Simulation summary

## Cd₂ZnTe₃ (Cmc2₁, No. 36)
PBEsol results
remark: doubtful
total (electronic + ionic) dielectric constant: 11

## ordered Cd₀.₅Zn₀.₅S (R3m, No. 160), +4.5% [0001]/[11-20] shear strain
PBEsol results
remark: doubtful
total (electronic + ionic) dielectric constant: 10

## LiRhS₂ (P-3m1, No. 164), +1.5% [0001]/[1-100] shear strain
r²SCAN results
total (electronic + ionic) dielectric constant: 17

## ordered Ga₀.₅Al₀.₅N (Cm, No. 8)
r²SCAN results
total (electronic + ionic) dielectric constant: 9

## SnPb3Cl8 (Cm)
r²SCAN results
total (electronic + ionic) dielectric constant: 24

## Sc₂PbTiO₆ (R3, No. 146), biaxially strained by +1.2% in the (0001) plane
r²SCAN results
total (electronic + ionic) dielectric constant: 33

## Mg₂In₂O₅ (R3m, No. 160), +3% uniaxial strain parallel to [0001]
r²SCAN results
total (electronic + ionic) dielectric constant: 13

## Cs₃H₂F (Immm, No. 71), +1.5% equibiaxial strain in (001), other strain components zero
r²SCAN results
total (electronic + ionic) dielectric constant: 10